hydroxylated wurtzite ZnO(10-10), with 3.0 terminal OH, 3.0 bridging OH and 3.0 H2O per nm², reaction O-H* + Hf(NEtMe)4 → O-Hf(NEtMe)3* + HNEtMe (first ligand exchange), 1.34 nm² cell by RPBE//r2SCAN+rVV10 (remark: r2SCAN+rVV10 missed its lab check on barriers; a barrierless path may exist; includes a rearrangement after desorption) => overall reaction barrier, maximum energy rise from any state to a subsequent state, including product desorption 1.32 eV
wurtzite AlN co-doped with Zn (16.7% of cation sites) and Hf (16.7% of cation sites), (0001) film at +3% biaxial strain, one quasi-random Al32Zn8Hf8N48 cell by r2SCAN+rVV10 => density ρ 5.190 g/cm^3, effective polar phonon frequency normal to the c axis 553 cm^-1, effective frequency of polar phonons polarised along c 439 cm^-1
Ti5Si3 [P63/mcm], (0001) slab, outer planes as cut: Ti2/Ti3Si3/Ti2/Ti3Si3 at depths of 0.0/1.3/2.6/3.8 Å by rev-vdW-DF2 (remark: not checked against measurements) => vacuum work function 3.24 eV [expt.: Ti5Si3 (P63/mcm): work function 3.71 eV]
wurtzite GaN co-doped with Be (25% of cation sites) and Si (25% of cation sites), stress-free, one quasi-random Ga24Be12Si12N48 cell by r2SCAN+rVV10 (remark: not checked against measurements) => longitudinal acoustic velocity along c (open circuit) 9.37 km s⁻¹
Σ21 (4-21)[11-2] symmetric tilt grain boundary in bcc Ta by LAK + Landauer transport (remark: the same calculation in r2SCAN missed its lab check) => RA product 0.775 fΩ m², R̄ 56.2 %, Landauer conductance per unit area 0.7243 ×10¹⁵ S/m²
amorphous TiO2 with 4.1 OH per nm², HfCl4 adsorbed, 1.46 nm² cell by r2SCAN+rVV10 (remark: not checked against measurements; one patch of a glass that a learned potential made) => molecular adsorption energy, E(surface + molecule) − E(surface) − E(molecule) -2.11 eV
α-Al2O3, pair made of yttrium substituting for aluminum and a hydrogen interstitial, charge +1, C1 symmetry, local vibrational mode: the highest of 3, mainly a stretch of O-H by HSE06 at r2SCAN's lattice (remark: rough, as the stretch pulls hard on its neighbours) => harmonic vibrational frequency 3336 cm^-1
gas-phase silyl group transfer between TiI4 and SiH4 producing Ti(SiH3)I3 and HI by ωB97M-V//ωB97X-D3(BJ) => Eckart-barrier tunneling enhancement factor at the highest saddle point at 100 °C 1.1, Eckart-barrier tunneling enhancement factor at the highest saddle point at 200 °C 1.1, Eckart-barrier tunneling enhancement factor at the highest saddle point at 300 °C 1.1, Eckart-barrier tunneling enhancement factor at the highest saddle point at 400 °C 1
Ti2Rh [I4/mmm] by RPBE + Boltzmann transport (remark: the same calculation in r2SCAN missed its lab check) => electrical resistivity due to phonon scattering at 673 K, current along a 25.1 micro-ohm cm, electron-phonon resistivity at 673 K along [001] 46.6 micro-ohm cm, ρ_ph,avg at 673 K (average over directions) 29.7 micro-ohm cm
interstitial F in amorphous In-Zn oxide (In:Zn = 2:1), at a site where it rests at charge -1 as a fluoride ion, with F bonded to In at 2.10 Å, Zn at 2.22 Å, In at 2.47 Å, Fermi level at the conduction band minimum, against ½F2 by DD-PBE0 (remark: a learned potential made the glass; not checked against measurements; one site in one model; includes a lasting rearrangement of the glass) => formation energy of the defect in the -1 charge state -3.05 eV
H-saturated 4H-SiC(000-1), reaction CH3(g) + H* → CH4(g) (abstraction by a radical) at a surface C atom, 0.98 nm² cell by RPBE//r2SCAN+rVV10 (remark: r2SCAN+rVV10 missed its lab check on barriers) => activation energy from the adsorbed state 0.34 eV, E_TS relative to separated reactants 0.38 eV, reverse activation barrier measured from the adsorbed final state 0.75 eV, overall reaction barrier, maximum energy rise from any state to a subsequent state, including product desorption 0.38 eV
wurtzite Al0.67Sc0.33N with substitutional Ca on 12.5% of cations, charge-compensated by N vacancies on 4.17% of the N sublattice, stress-free, one quasi-random Al26Sc16Ca6N46 cell, single domain by DFT-r2SCAN (remark: not checked against measurements; linear only in small strains) => piezoelectric tensor component e33 2.90 C/m², piezoelectric tensor component e31 -0.64 C/m², piezoelectric tensor component e15 -0.26 C/m², effective piezoelectric stress coefficient e31,f of a clamped film -2.82 C/m²
OH/H-terminated Si(100)-(2×1), one OH and one H per dimer, with the OH groups all on one side of the row, etch step (*Si)2(*SiH)Si(OH) + HCl(g) → (*Si)2SiCl(OH) + *SiH2 (HCl breaking the Si-Si dimer bond), 1.18 nm² cell by ωB97M-V//r2SCAN+rVV10 with a CCSD(T) cluster correction (remark: r2SCAN+rVV10 missed its lab check on barriers) => activation energy from the adsorbed state 1.25 eV, transition state energy with respect to the separated reactants 0.83 eV, backward reaction barrier 1.82 eV
amorphous Si3N4 with 4.3 NH2 and 4.3 NH per nm², reaction [C4H11O3Si]* + Ru(tmm)(CO)3 → [C4H11O3Si]Ru(tmm)(CO)2* + CO (Ru(tmm)(CO)3 = tricarbonyl(trimethylenemethane)ruthenium) at a full inhibitor layer of butyltrihydroxysilane (bound by Si(nBu)(OH)3 + NH2* → SiC4H11O3* + NH3; 3.4 per nm²), less one molecule per cell,, 1.16 nm² cell, gas at 10 Pa by transition-state theory on rev-vdW-DF2//r2SCAN+rVV10 (remark: not checked against measurements; its edge-sharing tetrahedra may be unusually reactive; one patch of a glass that a learned potential made; the reference layer relaxed to a lower form; the slab has a lower form; with estimated vibrations) => Arrhenius activation energy E_a with the adsorbed state as initial state, T = 250 °C 1.84 eV, lg(k/s⁻¹) for the reaction starting from the adsorbed state, 250 °C -4.3, log10(k_rev/s⁻¹) at 250 °C 9.8, log10 of the reactive sticking coefficient at 250 °C -16.8
hydroxyl-covered monoclinic HfO2(-111) with OH densities of 2.3 nm⁻² (terminal) and 2.3 nm⁻² (bridging), N atom (in C10H24MoN3; bonded to C and Mo, and to Hf of the surface) of the adsorbed product of the step O-H* + Mo(NtBu)2(NMe2)2 → O-Mo(NtBu)2(NMe2)* + HNMe2, coverage 0.76 per nm² by PBEsol ΔSCF on r2SCAN+rVV10 geometries (remark: its lab check passed, but had no case like this; the product may have lower forms) => E_B(N 1s) (adsorbate-free surface E_vac = 0, calibrated to one experimental line) 402.12 eV
wurtzite BeO, zinc substituting for beryllium, charge -2, no free-carrier scattering, 1e20 defects/cm³, averaged over directions by PBEsol (partly with r2SCAN force constants) + T-matrix and Boltzmann transport (remark: the same calculation in r2SCAN missed its lab check on dopants that give free carriers; the defect's scattering is probably a little low) => decrease in the lattice contribution to the thermal conductivity at 300 K 71 %, 1/κ_defective − 1/κ_pristine at 300 K 6.6 m K/kW
trifluoroacetylacetone (enol) adsorbed on bare Cu(111), coverage 1.14 per nm², intact by r2SCAN+rVV10 => closest-contact distance between adsorbate O and surface Cu atoms not bonded to each other 2.72 Å
B- and P-doped silica glass with B:P:Si = 3:2:14 (simulated as Si28B6P4O75), reaction B-O + H2 → B-H + H-O of one molecule with one B-O bond, at one 1.35 Å bond picked as typical, with the attacked B bonded to 3 O, and the leaving O to 1 B and 1 Si at an angle of 142° to the bond by transition-state theory on r2SCAN+rVV10 (remark: not checked against measurements; the glass is a bond-switching model; no tunnelling or back reaction) => lg A at 900 °C (prefactor A in s⁻¹, incl. ZPVE contribution) 10.1
amorphous gallium-zinc oxide (1:1 Ga:Zn), Ga atom (with a share of the trapped electrons; neighbours O at 1.86, 1.87 and 2.01 Å; nearest metal Ga at 2.38 Å; 4.33 Å from the defect) at an O vacancy holding one H (charge -1; as H on metal; the missing O was bonded to 3 Ga; nearest metals Ga at 1.8 Å, Ga at 1.9 Å, Ga at 2.3 Å, Zn at 3.1 Å and Zn at 3.2 Å) by DFT-r2SCAN (remark: not checked against measurements; a learned potential made the glass; metals trap two of the electrons, and in HSE06 such forms are almost never as stable as charge +1; without the cell's charged background, about 0.2 eV higher per unit of positive charge; with the core hole its sign may differ) => Ga 1s BE shift (initial state only) vs. mean Ga BE of the defect-free film -0.03 eV, initial-state ΔBE(Ga 1s) vs. the same atom without the defect -0.39 eV
*CH3CH(CH3)N → *CH3C(CH3)N + *H on the Al/Ni-terminated NiAl(110) facet by optB88-vdW//rev-vdW-DF2 (remark: the same calculation in rev-vdW-DF2 missed its lab check) => activation energy (E_a) relative to the adsorbed reactant state 0.92 eV
α-cristobalite SiO2(101) surface with 4.9 Si-H groups per nm², aniline adsorbed, 1.63 nm² cell by transition-state theory on HSE06-D3(BJ)//r2SCAN+rVV10 (remark: not checked against measurements) => log10 of the first-order rate constant for molecular desorption in s⁻¹ at 150 °C 11.3, log10 of the first-order rate constant for molecular desorption in s⁻¹ at 250 °C 12.3, log10 of the first-order rate constant for molecular desorption in s⁻¹ at 350 °C 13.0
0.25 ML O(hcp)/Ru(0001) in the (2×2) phase, reaction aniline → NHPh* + H* (by N-H scission, on the surface's metal atoms), 1.01 nm² cell by rev-vdW-DF2//r2SCAN+rVV10 (remark: r2SCAN+rVV10 missed its lab check on barriers) => activation barrier from the adsorbed state 1.41 eV, E_TS relative to the separated reactants -0.13 eV
decomposition of surface-bound CCCHCHCCHO to surface-bound CCCHCHCCO and hydrogen adatom on Mo(111) by r2SCAN+rVV10//rev-vdW-DF2 (remark: the same calculation in rev-vdW-DF2 missed its lab check) => activation energy (E_a) relative to the adsorbed reactant state 0.32 eV
gas-phase abstraction Pt(acac)2 + H → Pt(CH3C(O)CHC(CH2)O)(acac) + H2, acac: acetylacetonate by r2SCAN-D4//ωB97X-D3(BJ) (remark: the same calculation in ωB97M-V missed its lab check on transition metals' reaction enthalpies) => enthalpy of reaction at 298 K -60.1 kJ/mol
ZnInGaO4 [R3m], nitrogen substituting for oxygen, ordered model, (3 Ga + 1 Zn)-coordinated O site, neutral, 1 unpaired electron, 1e20 defects/cm³ by r2SCAN + T-matrix and Boltzmann transport (remark: this method missed its lab check; leaves out scattering by the defect's spin or reorientation; the real, disordered material conducts heat much less well) => lattice thermal conductivity perpendicular to the c axis at 300 K 26.7 W/(m K), κ_L ∥ c at 300 K 19.4 W/(m K)
the second transition state in the aqueous cleavage of the Si-O bond of Si(OH)-O at a bridgehead of the cage Si(OSiH2O)3SiH (a cluster model of SiO2) by acid hydrolysis with H3O⁺, 3 further explicit waters, etchant at 1 mol/L, associative path; at this point: H transfer by B3LYP-D4/C-PCM => d(Si–O) for the bond to the leaving group 1.864 Å, magnitude of the imaginary vibrational frequency 364 cm^-1
gas-phase dissociative electron attachment e⁻ + SiH3(dmp) → SiH2(dmp) + H⁻, dmp: 3-dimethylaminopropyl by ωB97M-V//ωB97X-D3(BJ) (remark: not checked against measurements) => thermochemical reaction threshold ΔE(0 K) 3.12 eV
wurtzite-type AlN with dysprosium substituted on 4.17% of the cation sites, stress-free, one quasi-random Al46Dy2N48 cell by DFT-r2SCAN (remark: not checked against measurements) => lattice parameter a 3.136 Å, cell parameter c 5.012 Å
K3Au5Tl [Imma], r2SCAN structure, axes a < c < b by r2SCAN + SOC => Sharvin conductance per unit area through the (111) plane 0.194 ×10¹⁵ S/m²
elementary step SiH4* → SiH3* + H* on the Si termination of tetragonal MoSi2(112) at 12.1 nm⁻² O precoverage, 1.24 nm² cell by harmonic transition-state theory on optB88-vdW//rev-vdW-DF2 (remark: the same calculation in rev-vdW-DF2 missed its lab check on clean surfaces' barriers; the layer has a lower arrangement that the search missed; the barrier may be too high, as the path starts above the reactants' lowest state; the surface itself rearranges; the layer rearranges into a higher form than its reference, and a lower one may exist; may include a further rebuilding of the surface) => log10 of the reactive sticking coefficient at 300 °C, neglecting site blocking by the layer -11.5
crystalline Si(001) with a nitrided SiO2 overlayer, added S atom (bonded to 2 Si at 2.10 Å with an angle of 108°; 2.1 Å into the amorphous SiO2 from the interface) at an N dangling bond (backed by two Si) with S in place of the N (charge 0; 2.1 Å into the amorphous SiO2 from the interface) in a stack by DFT-HSE06 (remark: one small model of the interface) => IAO partial charge on S in the ground state -0.45 e
cubic Y2O3 [Ia-3], zinc substituting for yttrium, on the 24d site with 6 O neighbours at a mean 2.28 Å, with the pure elements as reservoirs by DFT-HSE06 (remark: a hybrid suits this metal reservoir poorly; not checked against measurements) => defect formation energy with E_F halfway between the VBM and CBM 6.87 eV, preferred defect charge q with the electron chemical potential at mid-gap -1 e, formation energy E_f of the defect with charge +2 for a Fermi level at the top of the valence band 6.43 eV, formation energy E_f of the defect with charge +1 for a Fermi level at the top of the valence band 7.33 eV, formation energy E_f of the defect with charge -1 for a Fermi level at the top of the valence band 9.70 eV, formation energy E_f of the defect with charge -3 for a Fermi level at the top of the valence band 20.38 eV